DFT results

- RhCoZnAl [F-43m, no. 216], V_Zn⁰, relative to the pure elements, supercell of 32 atoms: AM05 (remark: doubtful: it includes the strain energy of another functional's geometry) E_form 2.8 eV